HSE06 gives an atomically thin sheet of Mo₂Se₂STe (remark: doubtful: it includes the strain energy of another functional's geometry) an energy of mixing from Mo2S3Te and Mo2Se3Te as such sheets of 1.418 meV/atom.